1. a-InGaZnO (In:Ga:Zn = 2:1:2), O atom (neighbours Ga at 1.92 Å (which has 5 O), Zn at 2.00 Å (4 O), In at 2.04 Å (5 O)), defect-free, quenched sample 2, 1 eV broadening, energy scale calibrated to ZnO's measured peak: r2SCAN with a full core hole (remark: such values missed their lab check; a learned potential made the glass) O K-edge XANES peak energy (peak 5 of 5) 546.6 eV
2. a-InGaZnO (In:Ga:Zn = 4:2:3), O atom (neighbours Ga at 2.03 Å (which has 5 O), In at 2.07 Å (5 O), In at 2.16 Å (5 O)), defect-free, quenched sample 2, 1 eV broadening, energy scale calibrated to ZnO's measured peak: r2SCAN with a full core hole (remark: such values missed their lab check; a learned potential made the glass) O K-edge XANES peak energy (peak 5 of 5) 540.2 eV